Simulation summary

Hf6AgHg (space group Pm-3, cubic); r²SCAN+rVV10; volumetric mass density: 13.97 g/cm3; energy relative to competing phases: 89 meV atom⁻¹; cohesive energy E_c: 5.53 eV atom⁻¹; density of states at the Fermi level: 0.86 per eV per atom
ZrZnGe (space group Pnma, orthorhombic); DFT (r2SCAN); volumetric mass density: 7.43 g/cm3; energy relative to competing phases: 24 meV atom⁻¹; cohesive energy E_c: 4.26 eV atom⁻¹; density of states at the Fermi level: 0.13 per eV per atom
Rb4LiSc2CuP4 (space group P-42m, tetragonal); r²SCAN+rVV10; volumetric mass density: 3.43 g/cm3; energy relative to competing phases: 24 meV atom⁻¹; cohesive energy E_c: 3.50 eV atom⁻¹
Y11GaW12O48 (space group Cm, monoclinic); r²SCAN+U; volumetric mass density: 7.15 g/cm3; energy relative to competing phases: 84 meV atom⁻¹
ScIn2Se4 (space group R-3m, rhombohedral); rev-vdW-DF2; volumetric mass density: 5.06 g/cm3; energy relative to competing phases: 91 meV atom⁻¹; density of states at the Fermi level: 0.56 per eV per atom
monoclinic TiNb2O7; r²SCAN+U; volumetric mass density: 4.28 g/cm3; energy relative to competing phases: 22 meV atom⁻¹ [measured: density 4.34 g/cm³ (monoclinic)]
HfCu2 (space group I4/mmm, tetragonal); DFT (r2SCAN); volumetric mass density: 11.45 g/cm3; energy relative to competing phases: 59 meV atom⁻¹; cohesive energy E_c: 4.86 eV atom⁻¹; density of states at the Fermi level: 0.46 per eV per atom
CsHf3Sb2 (space group P-3m1, trigonal); r²SCAN+rVV10; volumetric mass density: 7.61 g/cm3; energy relative to competing phases: 157 meV atom⁻¹; cohesive energy E_c: 4.82 eV atom⁻¹; density of states at the Fermi level: 0.52 per eV per atom
cubic HfO2 (space group Fm-3m, cubic); DFT (r2SCAN); volumetric mass density: 10.80 g/cm3; energy relative to competing phases: 81 meV atom⁻¹; cohesive energy E_c: 7.74 eV atom⁻¹ [measured: density 10.3 g/cm³ (fluorite, high-temperature phase); HfO2 (monoclinic, P21/c): cohesive energy 7.6959 eV per atom (0 K)]
ZnSc3GaAl2O10 (space group P2/m, monoclinic); DFT (r2SCAN); volumetric mass density: 4.40 g/cm3; energy relative to competing phases: 41 meV atom⁻¹; cohesive energy E_c: 6.22 eV atom⁻¹
Ag2HgGeTe4 (space group I-42m, tetragonal); r²SCAN+rVV10; volumetric mass density: 6.56 g/cm3; energy relative to competing phases: 12 meV atom⁻¹; cohesive energy E_c: 2.73 eV atom⁻¹; density of states at the Fermi level: 0.02 per eV per atom
MgSnO3 (space group P-31c, trigonal); DFT (r2SCAN); volumetric mass density: 5.55 g/cm3; energy relative to competing phases: 103 meV atom⁻¹; cohesive energy E_c: 4.91 eV atom⁻¹
SrLaMgAsO6 (space group R3, rhombohedral); DFT (r2SCAN); volumetric mass density: 6.09 g/cm3; energy relative to competing phases: 21 meV atom⁻¹; cohesive energy E_c: 5.53 eV atom⁻¹
Tl2PbZrS4 (space group C2/c, monoclinic); r²SCAN+rVV10; volumetric mass density: 6.82 g/cm3; energy relative to competing phases: -10 meV atom⁻¹; cohesive energy E_c: 4.31 eV atom⁻¹
Hf3C2Sb2 (space group P-3m1, trigonal); DFT (r2SCAN); volumetric mass density: 9.76 g/cm3; cohesive energy E_c: 6.45 eV atom⁻¹; density of states at the Fermi level: 0.169 per eV per atom
La2YAlBr3 (space group P4/mmm, tetragonal); vdW-DF2; volumetric mass density: 4.37 g/cm3; density of states at the Fermi level: 0.31 per eV per atom